HfO2 [P21/c], baddeleyite structure, axes a < b < c, β = 100°, in compression along [001], other stresses relaxed by DFT-r2SCAN (remark: the structure may change to another form before the highest stress; past the first instability in r2SCAN) -> σ<sub>true</sub> (compression positive) at compressive strain ε = 26% 89.6 GPa, σ<sub>true</sub> (compression positive) at compressive strain ε = 27% 88.0 GPa, σ<sub>true</sub> (compression positive) at compressive strain ε = 28% 88.3 GPa, σ<sub>true</sub> (compression positive) at compressive strain ε = 30% 97.0 GPa
O<sub>2</sub>Si [P3<sub>1</sub>21], α-quartz-type, [10-10] compressive loading, uniaxial stress conditions by DFT-r2SCAN -> σ<sub>true</sub> (compression positive) at compressive strain ε = 12% 12.3 GPa, σ<sub>true</sub> (compression positive) at compressive strain ε = 14% 15.1 GPa, σ<sub>true</sub> (compression positive) at compressive strain ε = 16% 18.2 GPa, σ<sub>true</sub> (compression positive) at compressive strain ε = 18% 21.4 GPa, σ<sub>true</sub> (compression positive) at compressive strain ε = 20% 24.5 GPa, σ<sub>true</sub> (compression positive) at compressive strain ε = 22% 26.4 GPa